With r2SCAN+rVV10, we obtain for the TaSi₂ (10-10)/CaBr₂ (110) interface a shortest interatomic distance across the interface of 2.60 Å and a potential step due to the interface dipole of -0.290 eV. With r2SCAN, we obtain for a Na/Ge (111) Schottky contact an energy per unit interface area of -0.198 J/m2. With r2SCAN+rVV10 with HSE06 band edges, we obtain for the Bi (0001)–Li₂O (110) interface an electron injection barrier of 4.08 eV. Calculations on a vertical ZrSSe/MoSe₂ heterostructure of monolayers with HSE06 with r2SCAN's spin-orbit shift yield a calculated energy gap of MoSe₂ of 1.79 eV and a calculated energy gap of ZrSSe of 1.38 eV. Calculations on the KMgH₃ (110)/CaIn₂P₂ (10-10) interface with r2SCAN+rVV10 yield a work of separation W_sep of 0.490 J/m2, a shortest interatomic distance across the interface of 1.89 Å and a potential step due to the interface dipole of -0.416 eV. With r2SCAN+rVV10 with HSE06 band edges, we obtain for a Ca₂Ga₂O₅ (010)/ZnSiN₂ (010) heterostructure a valence band discontinuity ΔE_v (positive if higher in Ca₂Ga₂O₅) of -0.849 eV and a conduction band discontinuity ΔE_c (positive if higher in Ca₂Ga₂O₅) of -1.72 eV. Calculations on BaGe6 on Si(110) with r2SCAN with HSE06 band edges yield an electron injection barrier of 0.705 eV and a hole injection barrier of 0.414 eV. With r2SCAN+rVV10 with HSE06 band edges, we obtain for P-6m2 MoP(10-10) on P-1 HfZrO4(001) [baddeleyite (001)] (remark: this method failed a lab check: a barrier's change between two metals on one substrate) an electron injection barrier of 1.97 eV and a hole injection barrier of 3.40 eV. Calculations on the BiInO₃ (010)/BAs (110) interface with r2SCAN+rVV10 yield a work of separation W_sep of 2.55 J/m2, a shortest interatomic distance across the interface of 1.41 Å and a potential step due to the interface dipole of -2.22 eV. Calculations on the Ru (0001)/monolayer GaS junction with r2SCAN+rVV10 with HSE06 band edges (remark: this method failed a lab check: a barrier's change between two contacts, against spectra) yield an electron injection barrier of 0.903 eV and a hole injection barrier of 2.37 eV. With r2SCAN+rVV10 with HSE06 band edges, we obtain for the Pt (001)–NaF (110) interface an electron injection barrier of 4.10 eV. Calculations on the Mg (0001)/RbI (100) interface, fit 2 with r2SCAN+rVV10 (remark: this method failed a lab check: work of separation) yield a work of separation W_sep of 0.197 J/m2.